(2×1)-reconstructed Si(100) surface with each dimer atom capped by a single H, band of the Si-H stretch of SiH bonded to three Si (the 2nd highest in wavenumber of 3 such; 2 modes per cell) at the reacting site after the step Si-H* + Ir(acac)3 → Si-Ir(acac)2* + Hacac, 1.2 nm² supercell by DFT (PBEsol) (remark: not checked against measurements; the product may have lower forms) => infrared intensity (per cell, field normal to the surface) 11 km/mol